{"formula": "IrLiO6Pb2", "sg": "No. 146", "case": "In dopant on a Pb site (In_Pb) (site 2 of 2), on 1 of 8 sublattice sites", "xc": "r²SCAN+SOC", "substitution energy [eV]": -1.6}
{"formula": "V3Cu", "sg": "Pm-3n", "case": "neutral Cu vacancy, 32-atom cell", "xc": "DFT-PBEsol", "average DOS within approximately ±0.4 eV of the Fermi level [states/eV per atom]": 1.413, "total spin moment per cell [μB]": 0.003, "maximum local spin moment [μB]": 0.000, "DOS spin polarization near E_F [%]": 0.09}
{"formula": "AgS8V4", "sg": "No. 119", "xc": "r²SCAN+D3(BJ)", "average DOS within approximately ±0.4 eV of the Fermi level [states/eV per atom]": 0.858}
{"formula": "Ca3Ge2In3Rh", "sg": "No. 189", "case": "(10-10) face, 19.0 Å thin film", "xc": "WC", "vacuum work function [eV]": 2.7}
{"formula": "Y3GaN", "sg": "Pm-3m", "case": "neutral Y vacancy, 40-atom cell, from the pure elements", "xc": "hybrid DFT (HSE06)", "remark": "doubtful: it includes the strain energy of another functional's geometry", "defect formation energy [eV]": 1.5}
{"formula": "CoNi3Cu4", "sg": "P4mm", "case": "neutral Ni-on-Co antisite, 32-atom cell", "xc": "r²SCAN+rVV10", "average DOS within approximately ±0.4 eV of the Fermi level [states/eV per atom]": 0.690, "DOS spin polarization near E_F [%]": -55.31, "total spin moment per cell [μB]": 13.48, "maximum local spin moment [μB]": 2.017}
{"formula": "Mo2CSi", "sg": "P-6m2", "case": "(11-20) surface, 5.9 Å film", "xc": "DFT (r2SCAN)", "mean nearest-neighbour distance [Å]": 2.164, "geometric slab thickness excluding atomic radii [Å]": 4.393, "minimum interatomic distance [Å]": 1.966}
{"formula": "FO4PW", "sg": "No. 15", "case": "neutral O vacancy defect (Vac_O) (site 1 of 2), supercell size: 28 atoms, reference: pure elements", "xc": "DFT-PBEsol", "defect formation energy [eV]": 3.6}
{"formula": "Sc3Si2Zn4", "sg": "No. 157", "case": "Ga dopant on a Si site (Ga_Si), on 1 of 6 sublattice sites", "xc": "OFR2", "remark": "doubtful: it includes the strain energy of another functional's geometry", "substitution energy [eV]": 0.0}
{"formula": "GaPSr", "sg": "No. 62", "case": "(100) face, 10.8 Å thin film", "xc": "DFT (r2SCAN)", "surface energy σ [J/m²]": 1.0}
{"formula": "Ge3Ni2O8", "sg": "No. 12", "case": "(100) face, 9.4 Å thin film", "xc": "DFT (r2SCAN)", "magnetization M [μB/atom]": 0.3}
{"formula": "ZnO (zinc(II) oxide)", "sg": "No. 216", "case": "Ni dopant on a Zn site (Ni_Zn), on 1 of 27 sublattice sites", "xc": "hybrid DFT (HSE06)", "remark": "doubtful: it includes the strain energy of another functional's geometry", "substitution energy [eV]": 1.2}
{"formula": "AsN2SbTi4", "sg": "No. 187", "case": "O dopant on a N site (O_N), on 1 of 8 sublattice sites", "xc": "DFT (r2SCAN)", "substitution energy [eV]": -1.2}
{"formula": "Al3CuGe2Y3", "sg": "No. 189", "xc": "r²SCAN-L", "average DOS within approximately ±0.2 eV of the Fermi level [states/eV per atom]": 0.446}
{"formula": "Mg2Cu5Ga4", "sg": "Fmmm", "case": "neutral Cu-on-Mg antisite, 33-atom cell, from the pure elements", "xc": "DFT-PBEsol", "defect formation energy [eV]": 0.8}
{"formula": "2H-niobium disulphide", "case": "Sb dopant on a Nb site (Sb_Nb), on 1 of 8 sublattice sites", "xc": "DFT-PBEsol", "remark": "doubtful: it includes the strain energy of another functional's geometry", "substitution energy [eV]": 4.6}
{"formula": "Sb2Sr", "sg": "No. 11", "case": "Zr dopant on a Sr site (Zr_Sr), on 1 of 8 sublattice sites", "xc": "DFT (r2SCAN)", "remark": "doubtful: it includes the strain energy of another functional's geometry", "substitution energy [eV]": 1.8}
{"formula": "Al8NP7", "sg": "No. 115", "case": "neutral N vacancy defect (Vac_N), supercell of 64 atoms", "xc": "DFT (LDA)", "remark": "doubtful", "total spin moment per cell [μB]": 0.113, "maximum local spin moment [μB]": 0.003}
{"formula": "LiNbFeSn", "sg": "F-43m", "case": "(110) surface, 8.6 Å film", "xc": "r²SCAN+rVV10", "vacuum work function [eV]": 3.6}
{"formula": "CoNi4Pt5", "sg": "No. 123", "xc": "AM05", "average DOS within approximately ±0.2 eV of the Fermi level [states/eV per atom]": 1.426, "DOS spin polarization near E_F [%]": -48.48, "maximum local spin moment [μB]": 1.881}
{"formula": "SSc6Se5", "sg": "No. 12", "case": "neutral antisite Sc on the Se sublattice (Sc_Se) (site 2 of 3), supercell size: 36 atoms, reference: pure elements", "xc": "DFT (r2SCAN)", "defect formation energy [eV]": 6.6}
{"formula": "CRh3Sc", "sg": "No. 221", "case": "neutral O in an interstitial position (O_i), supercell of 35 atoms", "xc": "hybrid DFT (HSE06)", "theoretical energy separation between the highest filled and lowest empty states [eV]": 0.000}
{"formula": "Sr2PtZn3Ga4", "sg": "P-4m2", "case": "neutral Sr vacancy, 30-atom cell, from the pure elements", "xc": "SevenNet-0 (machine-learned potential)", "defect formation energy [eV]": 2.5}
{"formula": "AsIn2La5", "sg": "No. 140", "case": "neutral La vacancy defect (Vac_La) (14-fold site), supercell of 32 atoms", "xc": "hybrid DFT (HSE06)", "average DOS within approximately ±0.4 eV of the Fermi level [states/eV per atom]": 0.661}
{"formula": "Cu4NaSSe3", "sg": "No. 156", "xc": "AM05", "average DOS within approximately ±0.4 eV of the Fermi level [states/eV per atom]": 0.285}
{"formula": "Al3Ca3Sn2Zn", "sg": "No. 189", "case": "(10-10) face, 6.3 Å thin film", "xc": "SCAN+rVV10", "vacuum work function [eV]": 3.5}
{"formula": "YCo4Sn2Ge4", "sg": "I-42m", "case": "(100) surface, 9.8 Å film", "xc": "HSE12s", "remark": "doubtful: it includes the strain energy of another functional's geometry", "surface energy σ [J/m²]": 1.6}
{"formula": "Nb3Ni5Sb5", "sg": "No. 5", "case": "(100) face, 13.8 Å thin film", "xc": "DFT-PBEsol", "surface energy σ [J/m²]": 1.8}
{"formula": "BaAu2AlSn", "sg": "P4/nmm", "case": "neutral Sn-on-Au antisite (4-fold site), 30-atom cell", "xc": "DFT (r2SCAN)", "remark": "doubtful: a label or description may not fit the structure that was computed", "average DOS within approximately ±0.4 eV of the Fermi level [states/eV per atom]": 0.418}
{"formula": "LaPt2Zn2", "sg": "I4/mmm", "case": "(100) surface, 4.0 Å film", "xc": "r²SCAN+SOC", "remark": "doubtful", "average DOS within approximately ±0.2 eV of the Fermi level [states/eV per atom]": 0.394}
{"formula": "CdCN2 (cadmium carbodiimide)", "sg": "No. 166", "case": "Sn dopant on a Cd site (Sn_Cd), on 1 of 8 sublattice sites", "xc": "DFT (r2SCAN)", "lattice parameter a [Å]": 3.584, "c-axis length [Å]": 14.61, "mean distance between the dopant and its 6 nearest neighbours [Å]": 2.508, "ΔV_atom/V_atom [%]": 2.521}
{"formula": "CuRu2Ti3", "sg": "No. 123", "case": "(101) face, 8.7 Å thin film", "xc": "DFT (r2SCAN)", "average DOS within approximately ±0.2 eV of the Fermi level [states/eV per atom]": 0.892}